DFT results

| compound | space group | case | method | remark | result |
|---|---|---|---|---|---|
| Y₂La₂Ba₃O₉ | R3 | - | LDA | doubtful: it includes the strain energy of another functional's geometry | formation energy -3.44 eV/atom |
| Cu₇Ge | Fm3̄m | - | PET-OMAD-S (machine-learned potential) | - | longitudinal speed of sound in a polycrystal 4.652 km/s; transverse speed of sound in a polycrystal 2.180 km/s; elastic Debye temperature 321.4 K |
| ZnCdHf | P4/nmm | - | r²SCAN | - | volume 19.0 Å³/atom |
| CaBaO₂ | P4/mmm | - | r²SCAN | - | density 4.811 g/cm³; mean distance to the nearest neighbour 2.618 Å; mean distance from Ba to its 6 nearest neighbours 2.624 Å; mean distance from Ca to its 6 nearest neighbours 2.624 Å |
| ZrRu3O8 | Immm | on the lattice of TiRu3O8 | r²SCAN | - | mean distance to the nearest neighbour 1.927 Å; mean distance from the Zr site to its 6 nearest neighbours 2.045 Å |
| SnPd₂Ca | R3̄m | - | r²SCAN | - | formation energy -0.73 eV/atom |
| CaAu | Cmcm | - | LDA | doubtful | mean Fermi velocity 5.075 10⁵ m/s |
| Fr6H2BrCl3 | Cm | -3% biaxial strain in the (100) plane | HISS | - | volume 41.4 Å³/atom |
| TaRuFeZn | F-43m | - | r²SCAN | - | density of states within about 0.2 eV of the Fermi level 0.814 states/eV per atom; mean Fermi velocity 2.179 10⁵ m/s; spin polarisation near the Fermi level -84.48 %; largest spin moment on one atom 1.567 μB |
| Au₂ScMgSi₂ | P6̄m2 | - | PET-OMAD-S (machine-learned potential) | - | volume 17.1 Å³/atom |
| YAl2 | P6/mmm | +2% biaxial strain in the (0001) plane | r²SCAN | - | density of states within about 0.2 eV of the Fermi level 0.389 states/eV per atom; mean Fermi velocity 6.133 10⁵ m/s; mean in-plane stress, positive in tension 2.858 GPa |
| ScInAlN3 | P3m1 | at 4 GPa | DD-PBE0 | - | computed smallest direct gap 3.164 eV |